DFT results

According to DFT-r2SCAN, intermetallic Ta₃Re in P4/mmm has a total magnetic moment per atom of 0.00 μB per atom. According to r2SCAN+rVV10, BaZn2Se3 in Pmn21 has a total magnetic moment per atom of 0.00 μB per atom. At the DFT-r2SCAN level, lithium calcium hydride (Li₂CaH₄) in Pnma shows a total magnetic moment per atom of 0.00 μB per atom. According to r2SCAN+rVV10, cobalt aluminum germanide (Co₂AlGe₂) in P3m1 has a total magnetic moment per atom of 0.00 μB per atom. According to DFT-HSE06, CsBiUO6 in Imma has a total magnetic moment per atom of 0.00 μB per atom. At the DFT-r2SCAN level, intermetallic Fe₄Pd₃Au in I4/mmm shows a total magnetic moment per atom of 1.70 μB per atom. According to DFT-r2SCAN, lithium holmium fluoride (Li₃Ho₄F₁₅) in Pmma (remark: 4f moments left out) has a total magnetic moment per atom of 0.00 μB per atom. At the r2SCAN+U level, mercury nickel oxide (Hg₂Ni₃O₈) in C2/m shows a total magnetic moment per atom of 0.00 μB per atom. According to r2SCAN+U, actinium vanadium oxide (AcVO₄) in P2₁/c has a total magnetic moment per atom of 0.00 μB per atom. At the r2SCAN+rVV10 level, scandium tin selenide (Sc₂SnSe₄) in R3̄m shows a total magnetic moment per atom of 0.00 μB per atom. At the DFT-r2SCAN level, intermetallic CoRu in Pmma shows a total magnetic moment per atom of 0.00 μB per atom. At the DFT-HSE06 level, In2Si3TeO12 in P2 shows a total magnetic moment per atom of 0.00 μB per atom. According to r2SCAN+rVV10, Pt5Te6 in R-3m has a total magnetic moment per atom of 0.00 μB per atom. According to DFT-r2SCAN, lithium zirconium nitride (Li₄Zr₅N₇) in P3̄m1 has a total magnetic moment per atom of 0.00 μB per atom. At the DFT-r2SCAN level, scandium selenide (Sc₂Se₃) in R3̄c shows a total magnetic moment per atom of 0.00 μB per atom. According to r2SCAN+rVV10, Tl2HgSnTe4 in I-42m has a total magnetic moment per atom of 0.00 μB per atom.